formula, system, theory, total energy per atom referenced to zero strain [meV/atom], shear stress [GPa]
O1-NiO2, "[11-20], [1-100] shear strain component = +3.38%", MACE-MPA-0+D3(BJ) (machine-learned potential), 2.327, 2.111